First-principles data

Pt2Te13 (P21/m) (wavelength: 633, thickness: 10) was studied in r²SCAN, where its lowest of the three principal plasma energies equals 0.66 eV, its ratio of the second-largest to the largest principal plasma energy equals 0.96, its reflectance R at λ = 633 nm equals 56 %, its plasmonic quality factor −ε1/ε2 at 633 nm equals 0.27, its CIE L* equals 78 and its a* (+ red, − green) equals 1.

Within DD-RSH-CAM with spin-orbit coupling, rhombohedral ordered SrZr0.5Ti0.5B2O6 (R-3) is found to have a computed electronic band gap of 6.8 eV.